When Ti3AlB (Pm-3m) is calculated with MS2, the volume is 15.4 Å³ per atom.
When a sheet of Sb2OS2 is calculated with DFT-PBEsol, the electron affinity is 3.51 eV.
We ran DFT-r2SCAN on Mn4Sb2O9 (Pbam) and found that its magnetic moment is 1.07 μB per atom.
We ran DFT-PBEsol on hexagonal TiY3O6 (P-62m) (+1% biaxial strain in the (0001) plane) and found that its volume is 17.0 Å³ per atom.
We ran GW (G₀W₀@PBE) on tetragonal SnSi4Ge5 (I-4) and found that its computed smallest direct gap is 1.557 eV.
We ran PET-OMAD-S (machine-learned potential) on trigonal Sn3C2Ge (P3m1) and found that its volume is 19.6 Å³ per atom.
When Zn4Sn2SiGeN8 (P1) (-3% biaxial strain in the (001) plane, other dimensions held) is calculated with PBE0@PBE, the computed smallest direct gap is 3.409 eV.
When cubic C (Fd-3m) is calculated with HSEsol, the computed band gap is 5.25 eV. As measured, it has a band gap of 5.5 eV (diamond, 298 K).
We ran r2SCAN+rVV10 on orthorhombic NbTaAsP (Imm2) (+0.8% uniaxial strain along [010]) and found that its density of states within about 0.2 eV of the Fermi level is 0.134 states/eV per atom.
When monoclinic Mo2W3N5 (Cm) is calculated with LAK, the computed band gap is 0.00 eV.
We ran PBE0 on trigonal Ga2PAs (P3m1) and found that its computed smallest direct gap is 2.187 eV. As measured, GaP0.5As0.5 (alloy, F-43m) has a smallest direct gap of 2.04 eV (polycrystal, 1e+17 carriers per cm³, 300 K, electroreflectance).
When hexagonal SbNbTe4 (P-6m2) is calculated with r2SCAN+rVV10 (remark: doubtful: it includes the strain energy of another functional's geometry), the formation energy is -0.17 eV per atom.
When orthorhombic Ru2SrCaO6 (Imm2) is calculated with SevenNet-l3i5 (machine-learned potential), the volume is 12.2 Å³ per atom.
When tetragonal InLiO2 (I4_1/amd) (+2.4% biaxial strain in the (001) plane) is calculated with WC, the computed smallest direct gap is 2.177 eV.
When tetragonal Zn4MgO5 (I-4m2) (+3% biaxial strain in the (110) plane) is calculated with DFT-PBEsol, the lattice constant a is 3.208 Å, the lattice constant c is 23.32 Å, the density is 5.077 g/cm³, the mean distance to the nearest neighbour is 1.981 Å, the shortest distance from O to its first shell of neighbours is 1.975 Å and the longest distance from O to its first shell of neighbours is 1.989 Å.
When α-K2CO3 is calculated with rSCAN, the computed smallest direct gap is 4.037 eV.